Simulation summary

Within r²SCAN, fluorine interstitial (F_i) in a-In-Ga-Zn-O with In:Ga:Zn = 5:1:6 (site where it relaxes to a fluoride ion in charge state -1, F coordinated to two Zn atoms at 2.06 and 2.10 Å, E$_F$ at the CBM, relative to ½F$_2$) (remark: a learned potential made the glass; not checked against measurements; one site in one model) is found to have an E$_{form}$, charge state -1 of -2.86 eV.